According to r2SCAN+rVV10, Sr2PuBr6 (#12) has an electron effective mass m* of 0.50 m₀.

According to r2SCAN+rVV10, Tl3Nd2DyTe6 (#12) has an electron effective mass m* of 0.60 m₀.

According to r2SCAN+rVV10, AuInSe2 (#5) has an electron effective mass m* of 0.36 m₀.

According to DFT (r2SCAN), Li2Mo4O13 (P-1) has an electron effective mass m* of 5.40 m₀.

At the r2SCAN+rVV10 level, Tl6Se2S (C2/m) shows an electron effective mass m* of 0.31 m₀.

According to r2SCAN+rVV10, C11H9N3O2 (#4) has an electron effective mass m* of 17.00 m₀.

According to DFT (r2SCAN), sinoite (disilicon dinitride oxide) has an electron effective mass m* of 0.47 m₀.

According to DFT (r2SCAN), YAc(BO3)2 (#15) has an electron effective mass m* of 0.50 m₀.